First-principles data

ScHfAu2 (space group Fm-3m, No. 225)
functional: r²SCAN
density: 13.23 g/cm³
energy above the convex hull of competing phases: 93 meV per atom
cohesive energy Ec: 4.94 eV/atom
N(EF): 0.88 per eV per atom

InSi18As6 (space group P-31m, No. 162)
functional: r²SCAN
density: 3.10 g/cm³
energy above the convex hull of competing phases: 78 meV per atom
cohesive energy Ec: 4.15 eV/atom
N(EF): 0.21 per eV per atom

Mn3FeRh4PdHg3 (space group Pmm2, No. 25)
functional: r²SCAN
density: 11.36 g/cm³
energy above the convex hull of competing phases: 46 meV per atom
cohesive energy Ec: 3.73 eV/atom
N(EF): 0.58 per eV per atom

AuSi7(P2O7)8 (space group P-1)
functional: HSE06
density: 3.13 g/cm³
energy above the convex hull of competing phases: 28 meV per atom

KHf20HTe8 (space group P1, No. 1)
functional: r2SCAN+rVV10
density: 10.55 g/cm³
energy above the convex hull of competing phases: 28 meV per atom
cohesive energy Ec: 5.74 eV/atom
N(EF): 0.54 per eV per atom

ZrSiSe (space group P4/nmm, No. 129)
functional: PBEsol
density: 6.10 g/cm³
N(EF): 0.13 per eV per atom
experimental value: density = 5.98 g/cm³ (tetragonal, X-ray density)

Fe3NiAl4 (space group P4/mmm)
functional: r²SCAN
density: 5.68 g/cm³
energy above the convex hull of competing phases: 35 meV per atom
cohesive energy Ec: 4.46 eV/atom
N(EF): 0.40 per eV per atom

Li5Mo3O12 (space group P-1, No. 2)
functional: r2SCAN+U
density: 3.00 g/cm³
energy above the convex hull of competing phases: 94 meV per atom